## HfRhAuZn (I-4m2, no. 119)
DFT-r2SCAN results
DOS(E_F): 0.12 per eV per atom

## ZrRuSn (P4/nmm, no. 129)
DFT-r2SCAN results
DOS(E_F): 0.28 per eV per atom

## Y6AlTe5 (C2/m, no. 12)
r2SCAN+rVV10 results
DOS(E_F): 0.43 per eV per atom

## Zr2TiNi4As4 (Pm)
DFT-r2SCAN results
DOS(E_F): 0.19 per eV per atom

## TiNbAs (Pmmn, no. 59)
DFT-r2SCAN results
DOS(E_F): 0.58 per eV per atom

## ordered Sc2Hf0.5Zr0.5 (C2/c, no. 15)
DFT-r2SCAN results
DOS(E_F): 0.98 per eV per atom

## TiNi4Ga3 (P4/mmm)
DFT-r2SCAN results
DOS(E_F): 0.54 per eV per atom

## Ca2Pd12Si7 (P-3, no. 147)
DFT-r2SCAN results
DOS(E_F): 0.33 per eV per atom

## Sc2Hf3Co2 (C2/m, no. 12)
DFT-r2SCAN results
DOS(E_F): 0.65 per eV per atom

## Sc3PtIn3Sn2 (P-62m, no. 189)
DFT-r2SCAN results
DOS(E_F): 0.69 per eV per atom

## PdZn3 (I4/mmm, no. 139)
DFT-r2SCAN results
DOS(E_F): 0.27 per eV per atom

## La3PdAg2 (Cmmm, no. 65)
DFT-r2SCAN results
DOS(E_F): 0.86 per eV per atom

## Ti3Sn (Pmmn, no. 59)
DFT-r2SCAN results
DOS(E_F): 0.55 per eV per atom

## Sr3Ga4Ge2 (C2/m, no. 12)
DFT-r2SCAN results
DOS(E_F): 0.28 per eV per atom

## Sr8IrPd2 (C2/m, no. 12)
r2SCAN+rVV10 results
DOS(E_F): 0.55 per eV per atom

## BaPd2Al3 (Cmcm, no. 63)
DFT-r2SCAN results
DOS(E_F): 0.40 per eV per atom